When interstitial C in 3C-silicon carbide (overall spin moment 0 μB when the defect charge is +2, 1 μB when it is +1) is calculated with DFT (r2SCAN) (remark: such energies were too low in their lab check), the E_em for electron capture at q = +2 (vertical, if radiative) is 0.55 eV, the E_abs for electron photoemission to the conduction band from q = +1 (vertical) is 1.51 eV, the vertical emission energy for radiative capture of a hole by the defect in charge state +1 is 0.22 eV and the vertical absorption energy for exciting a valence band electron to the defect at charge +2 is 1.17 eV.
We ran hybrid DFT (HSE06) on Sn on Si's site next to Te on Si's site in diamond cubic Si in Fd-3m (in its lowest form at each charge) and found that its ΔE_f (q = 0) at a hydrostatic volume change ΔV/V_0 = -1.5% is 196 meV, its ΔE_f (q = 0) at a hydrostatic volume change ΔV/V_0 = +1.5% is -193 meV, its formation energy relative to the unstrained crystal at -2% biaxial strain in the (001) plane, most stable orientation, defect charge 0 is 257 meV, its change in defect formation energy at -1% strain under uniaxial stress along [110] for charge state 0, most favorable orientation is 41 meV and its change in defect formation energy at +1% strain under uniaxial stress along [110] for charge state 0, most favorable orientation is -130 meV.